Simulation summary

When the (11-20) surface of ZrWC2 (P-6m2) (9.3 Å film) is calculated with WC, the E_vac − E_F is 3.85 eV.
When L10 PtPd (101) (4.6 Å film) is calculated with GGA-PBE, the E_vac − E_F is 5.43 eV.